Calculated properties

PBEsol predicts that the (010) face of orthorhombic ZnSnN2 (Pna2_1) (10.1 Å film) has a VBM depth below vacuum of 5.53 eV.
r2SCAN+D3(BJ) predicts that the (110) face of Ti-Pd-Ga-Bi compound Ti2Pd2GaBi (I-42d) (8.6 Å film) has a VBM depth below vacuum of 4.10 eV.
PBEsol predicts that the (010) surface of KTlCdSnTe4 (I222) (4.2 Å film) has a VBM depth below vacuum of 5.29 eV.
LDA gives the (110) face of Cd2OSe (I-42d) (5.9 Å film) a VBM depth below vacuum of 5.67 eV.
PBEsol gives the (311) surface of Cu2O (Pn-3m) (3.8 Å film) a VBM depth below vacuum of 4.98 eV. When Cu2O (Pn-3m) is measured, the ionisation energy is 5.15 eV (photoemission threshold).
HISS gives the (010) surface of Ba2ZnSn (P21/m) (12.0 Å film) a VBM depth below vacuum of 2.74 eV.
PBEsol predicts that the (010) face of YSeO3F (P2_1/m) (3.5 Å film) has a VBM depth below vacuum of 6.41 eV.
PBEsol gives the (11-20) surface of PbMn2Cl6 (P-31m) (6.4 Å film) a VBM depth below vacuum of 5.97 eV.
LDA predicts that the (11-20) face of zinc selenide (ZnSe) (R3m) (8.0 Å film) has a VBM depth below vacuum of 6.15 eV. Experimentally, ZnSe (F-43m) has an ionisation energy of 6.82 eV (vacuum-cleaved surface).
r²SCAN predicts that the (001) face of yttrium molybdenum oxide (YMoO3) (Pnma) (10.4 Å film) (remark: not the ground state) has a VBM depth below vacuum of 2.96 eV.
r²SCAN gives the (11-20) face of ordered Ga0.8Al0.2P (R3m) (3.8 Å film) a VBM depth below vacuum of 5.93 eV.
HISS predicts that the (010) face of thallium mercury selenide (Tl2HgSe2) (Pbam) (5.7 Å film) has a VBM depth below vacuum of 5.47 eV.
PBEsol predicts that the (11-20) surface of BaTlAs (P3m1) (9.2 Å film) has a VBM depth below vacuum of 3.52 eV.
HSE06 gives the (0001) face of cadmium lead oxide (CdPbO3) (R-3) (10.0 Å film) a VBM depth below vacuum of 6.98 eV.
HSE12 predicts that the (100) face of MgGa2GeN4 (I-42m) (11.4 Å film) has a VBM depth below vacuum of 6.83 eV.
HISS predicts that the (100) face of barium zinc oxide (BaZnO2) (Pna2_1) (6.3 Å film) has a VBM depth below vacuum of 4.48 eV.
r²SCAN predicts that the (100) face of lanthanum selenide (LaSe2) (Immm) (8.6 Å film) has a VBM depth below vacuum of 4.86 eV.
rVV10 predicts that a 2D form of InPbClI2 (Cmcm) (3 layers) has a VBM depth below vacuum of 5.50 eV.
r2SCAN+SOC predicts that the (11-20) surface of ZnInAsSe (R3m) (4.2 Å film) has a VBM depth below vacuum of 5.64 eV.
rVV10 predicts that a 2D form of scandium selenide (Sc2Se3) (R-3m) (1 layer) has a VBM depth below vacuum of 6.37 eV.
vdW-DF-cx predicts that the (110) face of thallium indium fluoride (TlInF3) (C2/m) (8.4 Å film) has a VBM depth below vacuum of 5.98 eV.
r²SCAN predicts that the (110) face of Cs2ThH2S4 (P-1) (13.1 Å film) has a VBM depth below vacuum of 4.90 eV.
r²SCAN predicts that a thin (001)-oriented layer of Sr2NF (about 13 Å thick, with H for the outermost F) has a VBM depth below vacuum of 2.57 eV.
PBEsol gives the (11-20) face of KMnSbI6 (P312) (7.6 Å film) a VBM depth below vacuum of 5.86 eV.